Simulation summary

Task: estimate the r2SCAN+rVV10 result for zinc hydrazinecarboxylate (ZnC2O4N4H6) in #7.
Answer: Zn RMS displacement per axis at 298 K 0.121 Å, C RMS displacement per axis at 298 K 0.113 Å, O RMS displacement per axis at 298 K 0.136 Å, N RMS displacement per axis at 298 K 0.124 Å and H RMS displacement per axis at 298 K 0.183 Å

Q: What does r2SCAN meta-GGA give for the strontium platinum phosphide SrPt3P in #129 (remark: has imaginary modes; without LO-TO splitting)?
A: The highest optical phonon frequency at Γ is 429 cm^-1.

Q: What does HSE06 + SOC give for the scandium rhodium silicide ScRhSi2 in #62?
A: The Seebeck coefficient along a at zero doping and T = 300 K is -9 uV/K, the Seebeck coefficient along a at zero doping and T = 600 K is -11 uV/K, the Seebeck coefficient along a at zero doping and T = 900 K is -8 uV/K, the undoped thermopower at 300 K with ∇T along b is 4 uV/K, the undoped thermopower at 600 K with ∇T along b is 9 uV/K and the undoped thermopower at 900 K with ∇T along b is 12 uV/K.

Q: What does r2SCAN meta-GGA give for the strontium palladium silicide SrPdSi3 in #107?
A: The electron-phonon interaction constant λel-ph is 0.56, the partial λ of the lowest three phonon branches relative to λ_tot is 27 %, the SC transition temperature (Tc) is 2.6 K, the superconducting Tc from anisotropic theory is 2.7 K, the McMillan superconducting critical temperature is 2.9 K and the critical temperature Tc estimated with the Allen–Dynes equation is 3.0 K.

Task: estimate the r2SCAN meta-GGA result for aluminum tantalate (AlTaO4) in #12.
Answer: root-mean-square displacement of oxygen atoms along a at 298 K 0.073 Å, square root of the b-axis mean-square displacement of O at 298 K 0.078 Å and root-mean-square displacement of oxygen along the c axis at 298 K 0.069 Å

Task: estimate the r2SCAN + SOC result for valence-band holes in yttrium titanium tin oxide Y2TiSnO7 in #74.
Answer: peak thermoelectric power factor per relaxation time at 300 K 24 ×10¹⁰ W/(m K² s), peak thermoelectric power factor per relaxation time at 600 K 42 ×10¹⁰ W/(m K² s) and peak thermoelectric power factor per relaxation time at 900 K 48 ×10¹⁰ W/(m K² s)

Q: What does r2SCAN + SOC give for valence-band holes in tetragonal BaCu2S2 (remark: The undoped crystal's own electrons and holes change the coefficient by 10 μV/K or more up to 10¹⁸ per cm³ at 600 K and up to 10¹⁹ at 900 K, and the second set's often at heavier doping and lower temperature too. Those values, of which some even have their sign reversed, hang on the gap, and on giving electrons and holes the same relaxation time. r2SCAN usually makes a gap too narrow. HSE06 gives these bands a gap of 1.45 eV)?
A: The thermopower at 900 K for a doping level of 1e+18 cm⁻³ is -235 uV/K, the thermopower at 900 K for a doping level of 1e+19 cm⁻³ is 336 uV/K, the thermopower at 900 K for a doping level of 1e+20 cm⁻³ is 425 uV/K and the thermopower at 900 K for a doping level of 1e+21 cm⁻³ is 233 uV/K.

Q: What does r2SCAN meta-GGA give for beryllium oxide (BeO) in #176 (300 K)?
A: The Λ_median of heat-carrying phonons is 150 nm, the median group velocity vg of the heat carriers is 6.2 km/s and the median heat-carrier lifetime is 23 ps.

Task: estimate the HSE06 + SOC result for valence-band holes in Cu3TaSe3S in #160.
Answer: thermopower at 300 K for a doping level of 1e+18 cm⁻³ 454 uV/K, thermopower at 300 K for a doping level of 1e+19 cm⁻³ 264 uV/K, thermopower at 300 K for a doping level of 1e+20 cm⁻³ 136 uV/K and thermopower at 300 K for a doping level of 1e+21 cm⁻³ 65 uV/K

Task: estimate the r2SCAN meta-GGA result for Gd2SiO5 in P21/c.
Answer: a-axis CTE at 300 K 5.6 ×10⁻⁶ K⁻¹, linear thermal expansion coefficient αb at 300 K 12.4 ×10⁻⁶ K⁻¹ and linear thermal expansion coefficient along the c axis at 300 K 7.7 ×10⁻⁶ K⁻¹

Task: estimate the r2SCAN + SOC result for valence-band holes in Zn5SeS4 in #119.
Answer: thermopower at 300 K for a doping level of 1e+18 cm⁻³ 511 uV/K, thermopower at 300 K for a doping level of 1e+19 cm⁻³ 321 uV/K, thermopower at 300 K for a doping level of 1e+20 cm⁻³ 167 uV/K and thermopower at 300 K for a doping level of 1e+21 cm⁻³ 62 uV/K

Task: estimate the r2SCAN meta-GGA result for orthorhombic zirconium(IV) nitride (600 K).
Answer: lattice thermal conductivity (κl) along [100] 2.0 W m⁻¹ K⁻¹, b-axis lattice thermal conductivity 4.3 W m⁻¹ K⁻¹ and lattice thermal conductivity along the c axis 2.4 W m⁻¹ K⁻¹